DFT results

Ni segregated to a substitutional site at the Σ5 (210)[001] STGB in fcc Cu, 0.14 nm² of GB area per Ni atom, stretched perpendicular to the GB plane at 0 K, in-plane lattice parameters fixed, bicrystal of 30 sites, 3.6 Å minimum width, GBs 12 Å apart, strain measured from the undoped bicrystal length, tension taken as positive | r2SCAN (remark: the boundary hardly binds this guest, so it's unlikely to reach this coverage; not fully relaxed) | normal traction at 17.25% strain: 13.1 GPa | normal traction at 18% strain: 12.8 GPa
a perfect crystal of fluorite NiSi2, pulled normal to (111) at 0 K with the lateral lattice held and no shear, in its smallest cell, which allows no slip, tension positive | RPBE | normal traction at 48% strain: 23.5 GPa
Sn substituting for Au at the Σ7 (321)[-111] symmetric tilt grain boundary in fcc Au, one Sn atom per 0.32 nm² of boundary, pulled along its normal at 0 K with the lateral lattice held, 44-site bicrystal 5.1 Å across at its narrowest with boundaries 12 Å apart, strain counted from the clean bicrystal's length, tension positive | r2SCAN | normal traction at 0% strain: -1.5 GPa | normal traction at 3% strain: 3.1 GPa | normal traction at 6% strain: 6.2 GPa | normal traction at 9% strain: 7.7 GPa | normal traction at 9.75% strain: 8.0 GPa | normal traction at 10.5% strain: 7.3 GPa
Zr substituting for Ni at the Σ5 (210)[001] symmetric tilt grain boundary in CsCl-type NiAl, 0.37 nm² of GB area per Zr atom, stretched perpendicular to the GB plane at 0 K, in-plane lattice parameters fixed, bicrystal of 88 sites, 5.7 Å minimum width, GBs 14 Å apart, strain measured from the undoped bicrystal length, tension taken as positive | RPBE (remark: not fully relaxed; a rearranged structure's, as it has already given way in part) | normal traction at 21% strain: 7.4 GPa